formula; system; method; remark; log10(k_des/s⁻¹) for molecular desorption at 150 °C
a-SiO2 slab with 4.1 surface OH per nm²; "bis(diethylamino)silane adsorbed on a full inhibitor layer of (dimethylamino)trimethylsilane (bound by SiMe3(NMe2) + H* → SiC3H9* + C2H7N; 2.8 per nm²), less one molecule per cell,, 1.45 nm² cell"; transition-state theory on rev-vdW-DF2//r²SCAN+rVV10; "not checked against measurements; one patch of a glass that a learned potential made; the slab has a lower form; with estimated vibrations"; 12.6